Calculated properties

## Tl3LiRbF5 in No. 44
a learned potential, which relaxed it where DFT didn't results
equilibrium volume predicted by a machine-learned interatomic potential: 19.02 Å³ per atom
ΔEf (MLIP-only relaxation): -2.154 eV per atom
ML-predicted energy above hull at the ML-relaxed geometry: 87 meV atom⁻¹

## ThMn2GeC in Cmcm
r2SCAN results
volume: 16 Å³ per atom

## VTaSi in No. 189
r2SCAN results
K0: 208 GPa

## BePb2O3 in No. 150
PBE results
theoretical density: 5.49 g cm⁻³
decomposition energy ΔEd (compound minus competing phases): 67 meV atom⁻¹
cohesive energy (E_coh): 4.74 eV per atom

## Si2O3F2 in No. 43
DD-r2SCANH results
Eg^dir − Eg (DD-r2SCANH): 0.00 eV

## RuFeMg2O6 in No. 155
r2SCAN+U results
highest magnetic moment on any atom: 3.90 μB
μ0M: 0.00 T
energy advantage of parallel spin alignment over the best alternative arrangement: -176 meV per magnetic atom

## V3AsTe3 in No. 176
r2SCAN results
total magnetic moment per atom: 0.0 μB per atom

## KCrF3 in P3121, transition: Curie
r2SCAN+U fit to orders results
Curie–Weiss temperature ΘCW from exchange parameters fitted to magnetic orderings: 142 K
magnon bandwidth from energy mapping: 35 meV
spin-wave stiffness constant from a fit to the energies of magnetic configurations: 36 meV Å²
measured: KCrF3 (I4/mcm): Curie-Weiss temperature 2.7 K (magnetic susceptibility)

## Au2BaGe2 in No. 139
PBE results
volume: 23 Å³ per atom

## In2Pt6W2P in No. 123
r2SCAN results
theoretical density: 16.78 g cm⁻³
decomposition energy ΔEd (compound minus competing phases): 461 meV atom⁻¹
cohesive energy (E_coh): 5.32 eV per atom
density of states at the Fermi energy: 0.65 per eV per atom

## SrLiP in No. 194
r2SCAN results
enthalpy of formation: -1.2 eV per atom

## Rb5I4Br in No. 38
r2SCAN+rVV10 results
total magnetic moment per atom: 0.0 μB per atom

## SrLiSb in No. 194
r2SCAN results
enthalpy of formation: -1.1 eV per atom

## Cr2CCl2 in No. 164, transition: Néel
r2SCAN+rVV10 fit to orders, mean field results
Néel temperature in the mean-field approximation from a fit to the energies of magnetic configurations: 2690 K

## FeCu2SiSe4 in No. 121
HSE06 results
calculated band-gap energy: 1.9 eV

## InTl2Au3 in No. 194
r2SCAN results
enthalpy of formation: -0.1 eV per atom

## Co3S8 in No. 148, double counting: fixed, kelvin: 600
PBEsol+DMFT at 600 K with a fixed double counting, paramagnetic results
DMFT bandgap Eg in the PM phase: 0.0 eV
mass renormalisation factor within DMFT: 1.5
γ per formula unit (DMFT): 15.4 mJ/(mol K²)
largest long-lived local moment of the paramagnet along a single axis from dynamical mean-field theory: 0.3 μB
maximum DMFT instantaneous local moment √⟨m_z²⟩: 1.37 μB

## ThHfN2 in Pnma
r2SCAN results
total magnetic moment per atom: 0.0 μB per atom

## OsHf2Te2 in No. 166
r2SCAN results
theoretical density: 10.13 g cm⁻³
decomposition energy ΔEd (compound minus competing phases): 518 meV atom⁻¹
cohesive energy (E_coh): 5.46 eV per atom
density of states at the Fermi energy: 0.41 per eV per atom

## Mn2F5 in No. 7
r2SCAN+U+rVV10 results
total magnetic moment per atom: 1.3 μB per atom

## layered perovskite strontium orthotitanate
PBE results
theoretical density: 4.90 g cm⁻³
decomposition energy ΔEd (compound minus competing phases): 6 meV atom⁻¹
cohesive energy (E_coh): 6.05 eV per atom
measured: density 4.7 g/cm³

## TaCaS3 in No. 63
rev-vdW-DF2 results
theoretical density: 5.11 g cm⁻³
density of states at the Fermi energy: 0.378 per eV per atom

## AgNa2As in No. 63
HSEsol results
total magnetic moment per atom: 0.0 μB per atom

## β-pentalithium aluminate
PBE results
total magnetic moment per atom: 0.0 μB per atom

## FeNbAs in No. 189, no spin
PBE results
K0: 211 GPa

## PbAg2BaS4 in No. 23
r2SCAN results
theoretical density: 5.49 g cm⁻³
decomposition energy ΔEd (compound minus competing phases): 65 meV atom⁻¹
cohesive energy (E_coh): 3.57 eV per atom

## HfScCN in No. 166
r2SCAN results
volume: 12 Å³ per atom

## SOCl2 (thionyl chloride) in No. 14
r2SCAN+D4 results
volume: 24 Å³ per atom

## CsHfO2F in Pmma
r2SCAN+rVV10 results
enthalpy of formation: -3.4 eV per atom

## LaPdBiSb in P4/nmm
r2SCAN results
total magnetic moment per atom: 0.0 μB per atom

## RuGdGe in No. 62
r2SCAN results
K0: 126 GPa

## Rb2SeBr6 in No. 225
rev-vdW-DF2 results
energy of decomposition with release of solid Br: 0.37 eV per Br atom